Calculated properties

Crystal  System  Method  Remark  Dipolar ⁵¹V hyperfine coupling T (A∥ = a_iso + 2T) [MHz]
diamond (C)  substitutional vanadium, charge -1, spin 1, about Td symmetry, nucleus: V with 12 C at 1.82 to 2.57 Å, part of the defect and with the most spin  r2SCAN on HSE06 geometries  transition-metal guests' couplings missed their lab check; the orbital term is left out, and may be large  0.00